HSE run on AlTe (Fm-3m, No. 225), under uniaxial strain of +0.75% in the [001] direction finished: lowest optical phonon frequency at Γ (imaginary shown as negative) = 110.5 1/cm
r²SCAN run on Bi5SbO8S (P1, No. 1) finished: aggregate shear-wave velocity VS = 1.591 km s⁻¹, Debye temperature (elastic) = 195.2 K
WC run on ZrScRh10 (C2/m), -2.25% uniaxial strain along [100] finished: average DOS within approximately ±0.4 eV of the Fermi level = 1.146 states/eV per atom
GGA-PBEsol run on MgHgZn2Te3Se (Cm, No. 8) (remark: doubtful) finished: one-third of the trace of the high-frequency dielectric tensor = 8.874, orientationally averaged refractive index in the long-wavelength limit = 2.979
r²SCAN run on CrZrWN3 (P3m1, No. 156) finished: average DOS within approximately ±0.2 eV of the Fermi level = 0.432 states/eV per atom
HSE run on LiAuH2 (R-3m, No. 166), under uniaxial strain of -2% in the [11-20] direction finished: calculated electronic band gap = 0.75 eV
GGA-PBEsol run on CaSnAs2 (I-42d, No. 122) finished: ΔHf = -0.46 eV per atom
r2SCAN-L run on NiPtB2 (I-4m2, No. 119), under 4.5 GPa finished: average DOS within approximately ±0.2 eV of the Fermi level = 0.157 states/eV per atom, mean Fermi velocity ⟨vF⟩ = 5.740 10⁵ m/s
optB86b-vdW run on Ta3NbV4Al4 (Pmm2, No. 25) (remark: doubtful: it includes the strain energy of another functional's geometry) finished: ΔH_mix relative to TaVAl (Imma) and NbVAl (Imma) = 0.662 meV per atom
r²SCAN run on Cu2InGaS4 (I-4), -1.5% uniaxial strain along [110] (remark: without LO-TO splitting) finished: highest phonon wavenumber at q = 0 (without LO–TO splitting) = 344 1/cm
PBEsol+DMFT run on CoRh2Ni (I-4m2, No. 119) finished: calculated electronic band gap = 0.00 eV
PET-MAD-S 1.6 (machine-learned potential) run on SrY2F8 (C2/m, No. 12), under uniaxial strain of -0.5% in the [001] direction finished: mean atomic volume = 13.2 Å³ per atom
GGA-PBEsol run on Sr2GeO4 (I4/mmm, No. 139), ε_biax = +2% in the (001) plane, all other strains zero finished: lowest optical phonon frequency at Γ (imaginary shown as negative) = 115.2 1/cm, one-third of the trace of the high-frequency dielectric tensor = 4.123, orientationally averaged refractive index in the long-wavelength limit = 2.030, refractive index difference ne − no = -0.019
vdW-DF-cx run on MoPt2Zn (P4/mmm, No. 123), keeping the MoRh2Zn lattice finished: average DOS within approximately ±0.2 eV of the Fermi level = 0.616 states/eV per atom, mean Fermi velocity ⟨vF⟩ = 4.159 10⁵ m/s
PET-OMAD-S (machine-learned potential) run on rocksalt YN (Fm-3m, No. 225), biaxially strained by +1.5% in the (001) plane finished: lowest optical phonon frequency at Γ (imaginary shown as negative) = 183.2 1/cm
LAK run on K4GaBr5 (I4, No. 79) (remark: doubtful: it includes the strain energy of another functional's geometry) finished: ΔHf = -1.85 eV per atom
HSE12 run on 1T-VS2, +2.25% shear, axes [11-20] and [0001] finished: maximum local spin moment = 1.185 Bohr magnetons
mBEEF run on Mo3Cu (Pm-3n, No. 223), keeping the Mo3Al lattice (remark: doubtful: the average over energy may be far from the value at the Fermi level itself, and can even change the other way) finished: average DOS within approximately ±0.2 eV of the Fermi level = 0.736 states/eV per atom
GGA-PBEsol run on Cu2In3 (P-3m1, No. 164) finished: mean atomic volume = 18.9 Å³ per atom
HSE12s run on Mg3TaN3 (Cmcm) finished: calculated lowest direct bandgap = 0.167 eV
HSE run on RbBaHgAs (F-43m) finished: mean atomic volume = 34.2 Å³ per atom
GGA-PBEsol run on AgAlSeTe (Cc, No. 9) finished: bulk modulus B = 55 GPa
GGA-PBEsol run on NbNiSi (Imma, No. 74) finished: mean atomic volume = 12.9 Å³ per atom
HSE06+D3(BJ) run on H3F2 (P1), at 4.5 GPa finished: calculated lowest direct bandgap = 10.80 eV